Computed values

Q: What does GGA-PBEsol give for A15 Mo3Ge (remark: doubtful)?
A: The average DOS within approximately ±0.2 eV of the Fermi level is 0.439 states/eV per atom.

Task: estimate the r2SCAN meta-GGA result for hexagonal niobium tantalum ruthenium carbide NbTaRuC (P-6m2).
Answer: average DOS within approximately ±0.2 eV of the Fermi level 0.585 states/eV per atom

Q: What does PBE+rVV10L give for Hf2Au (I4/mmm) (+0.8% biaxial strain in the (001) plane)?
A: The average DOS within approximately ±0.2 eV of the Fermi level is 0.376 states/eV per atom, the Fermi velocity averaged over the Fermi surface is 4.635 10⁵ m/s, the E_strain is 1.155 meV atom⁻¹ and the average in-plane stress (tensile positive) is 1.133 GPa.

Task: estimate the GGA-PBEsol result for fluorite-type PtGa2 (Fm-3m) (on the lattice of PtAl2).
Answer: average DOS within approximately ±0.2 eV of the Fermi level 0.370 states/eV per atom and Fermi velocity averaged over the Fermi surface 10.81 10⁵ m/s

Q: What does r2SCAN meta-GGA give for Li3Au (Fm-3m) (+3% uniaxial strain along [001])?
A: The average DOS within approximately ±0.2 eV of the Fermi level is 0.301 states/eV per atom, the Fermi velocity averaged over the Fermi surface is 7.886 10⁵ m/s, the direction-averaged Drude plasma frequency is 6.091 eV, the ħω_p,ab is 6.073 eV, the c-axis Drude plasma frequency is 6.126 eV and the E_strain is 0.438 meV atom⁻¹.

Task: estimate the r2SCAN+SOC result for tetragonal iridium palladium silicide IrPdSi2 (P4/mmm).
Answer: average DOS within approximately ±0.2 eV of the Fermi level 0.629 states/eV per atom and Fermi velocity averaged over the Fermi surface 4.961 10⁵ m/s

Task: estimate the PW91 result for hcp Cd (P63/mmc).
Answer: average DOS within approximately ±0.2 eV of the Fermi level 0.307 states/eV per atom, Fermi velocity averaged over the Fermi surface 12.14 10⁵ m/s, direction-averaged Drude plasma frequency 8.186 eV, ħω_p,ab 7.907 eV, c-axis Drude plasma frequency 8.719 eV and direction-averaged resistivity scaling figure of merit (ρ_0λ) 10.46 10⁻¹⁶ Ω m²

Task: estimate the DFT-LDA result for tetragonal VTi2C2N (I4mm).
Answer: average DOS within approximately ±0.2 eV of the Fermi level 0.420 states/eV per atom